The (1 0 1) surface of HIO₃ (P2₁2₁2₁, #19) (top layer O, then O) was studied in r²SCAN+rVV10, where its mean tensile surface stress (τ11 + τ22)/2 equals 0.0 N/m.
The (010) surface of Zn3TeS2 (Cc) (ending in ZnTeS over Zn) was studied in r²SCAN, where its mean tensile surface stress (τ11 + τ22)/2 equals 0.4 N/m.
The (0001) surface of β-YAl₃ (R3̄m, #166) (top layer Y, then 3 Al) was studied in r²SCAN, where its mean tensile surface stress (τ11 + τ22)/2 equals 2.1 N/m.
Within r²SCAN+rVV10, the (20-1) surface of Ba2SrCaSe4 (P2/m) (ending in half a plane of SrCa over Se) is found to have a mean tensile surface stress (τ11 + τ22)/2 of -0.4 N/m.
Within r²SCAN, the (101̄0) surface of HoCuIn (P6̄2m, #189) (top layer half a plane of HoCuIn, then In) is found to have a mean tensile surface stress (τ11 + τ22)/2 of 0.8 N/m.
Within r²SCAN, the (1 1 2) surface of NdRh₂B₂C (I4/mmm, #139) (top layer B, then NdRh₂C) is found to have a mean tensile surface stress (τ11 + τ22)/2 of 1.4 N/m.
Within r²SCAN, the (1 1 1) surface of Mn₃RhN antiperovskite (top layer half a plane of N, then Mn₃Rh) is found to have a mean tensile surface stress (τ11 + τ22)/2 of 0.8 N/m.
The (1 0 0) surface of Heusler Cu₂ZrIn (top layer half a plane of Cu, then ZrIn) was studied in r²SCAN, where its mean tensile surface stress (τ11 + τ22)/2 equals 1.7 N/m.
Within r²SCAN, the (1 0 0) surface of Ba₃P₃N₇ (P2/c, #13) (top layer half a plane of Ba, then N) is found to have a mean tensile surface stress (τ11 + τ22)/2 of 1.4 N/m.
Within r²SCAN+rVV10, the (010) surface of CoBi3 (P21/c) (ending in Bi over 2 Bi) is found to have a mean tensile surface stress (τ11 + τ22)/2 of 0.6 N/m.
Within r²SCAN, the (001) surface of ErRuSi (Pnma) (ending in Er over Si) is found to have a mean tensile surface stress (τ11 + τ22)/2 of 2.7 N/m.
Within r²SCAN, the (1 1 0) surface of Ce₅Tl₃ (I4/mcm, #140) (top layer half a plane of Tl, then 2 Ce) is found to have a mean tensile surface stress (τ11 + τ22)/2 of 1.2 N/m.
The (1 1 2) surface of AgAuCl₄ (C2/c, #15) (top layer Cl, then Cl) was studied in r²SCAN+rVV10, where its mean tensile surface stress (τ11 + τ22)/2 equals 0.3 N/m.
Within r²SCAN, the (1 0 0) surface of Ho₆Ni₂Sn (Immm, #71) (top layer Ho, then Ho and Ho₂Ni₂Sn) is found to have a mean tensile surface stress (τ11 + τ22)/2 of 0.1 N/m.
The (1 1 2) surface of SrMg₄Ga (Cmcm, #63) (top layer Mg, then Ga) was studied in r²SCAN, where its mean tensile surface stress (τ11 + τ22)/2 equals 0.3 N/m.
The (100) surface of Sc2WO6 (P42/mnm) (ending in O over 2 O) was studied in r²SCAN, where its mean tensile surface stress (τ11 + τ22)/2 equals 0.1 N/m.